Calculated properties

[DFT (PBEsol)] Pd5Eu (space group P6/mmm, #191): net magnetization = 1.08 μ_B/atom
[HSEsol] pyrite-type GeN2, biaxially strained by +1% in the (001) plane, cell otherwise fixed: computed Eg^dir = 4.063 eV